Computed values

hydrogenation of the surface acac ligand to Hacac* by H2O*, leaving OH*, on Rh(111), Hacac: acetylacetone (enol), acac: acetylacetonate by optB88-vdW//rev-vdW-DF2 (remark: not checked against measurements) => reaction energy (each species adsorbed separately) 0.11 eV